Calculated properties

Calculations on Pb incorporated on the Sn sublattice in triclinic CdSnPSb (P1, no. 1) (1 in 10) with r²SCAN yield a lattice parameter along the a axis of 6.265 Å, a b-axis lattice constant of 6.261 Å, a c of 7.488 Å, a doped-site bond distance d$_{avg}$, averaged over the 4 nearest neighbours of 2.770 Å and a relative variation of the volume per atom of 0.547 %.

With r²SCAN, we obtain for orthorhombic CsLi$_2$Sb (Pmmn, no. 59) a conduction-band effective mass of 0.28 m₀.

Calculations on a neutral N vacancy in Zr5BN4 (I4/m) (30-atom cell) with r²SCAN yield an average outward breathing displacement of the defect's nearest neighbours of 0.080 Å and a maximum displacement of a host atom from its unrelaxed position of 0.101 Å.

With r²SCAN, we obtain for Te incorporated on the Al sublattice in β-Al$_2$TiO$_5$ (Cmcm, no. 63) (1 in 12) a lattice parameter along the a axis of 3.625 Å, a b-axis lattice constant of 9.508 Å, a c of 9.837 Å, a doped-site bond distance d$_{avg}$, averaged over the 6 nearest neighbours of 2.142 Å and a relative variation of the volume per atom of 4.377 %.

Calculations on Br substituting for S in Sc3Te2S2 (P-1) (1 in 10) with r²SCAN yield a lattice parameter along the a axis of 3.834 Å, a b-axis lattice constant of 6.651 Å, a c of 6.971 Å, a doped-site bond distance d$_{avg}$, averaged over the 5 nearest neighbours of 2.881 Å and a relative variation of the volume per atom of 0.967 %.

Calculations on tetragonal Sc$_5$PtNi$_4$ (P4/mmm, no. 123) with HSE06 (remark: doubtful: it includes the strain energy of another functional's geometry) yield a formation enthalpy of -0.68 eV/atom.

With HSE06, we obtain for Te incorporated on the S sublattice (next to 1 S) in monoclinic BaPd$_2$S$_4$ (P2$_1$/m, no. 11) (1 in 32) a calculated largest E$_g$ near the Fermi energy of 1.744 eV and a calculated highest occupied to lowest unoccupied eigenvalue gap of 1.744 eV.

Calculations on a (101)-oriented tetragonal TiNbGe surface (P4/nmm, no. 129) (9.7 Å film) with PBEsol yield a surface energy of 2.65 J/m².

Calculations on the (11-20) surface of BaNiO3 (P63mc) (8.4 Å film) with HSE06 yield a CBM depth below vacuum of 3.98 eV.

Calculations on Ga incorporated on the Sb sublattice in hexagonal ordered HfSb$_{0.25}$As$_{0.5}$P$_{0.25}$ (P-6m2, no. 187) (1 in 4) with PBEsol yield a D(E) averaged from about 0.4 eV below to about 0.4 eV above E$_F$ of 0.366 states/eV per atom.

Calculations on a (001)-oriented cubic Ta$_3$Zn$_2$N surface (P4$_1$32, no. 213) (5.2 Å film) with r2SCAN+rVV10 yield a surface energy of 3.13 J/m².

With LDA, we obtain for triclinic HgCd$_2$SSe$_2$ (P1, no. 1) an average volume per atom of 26.6 Å³/atom.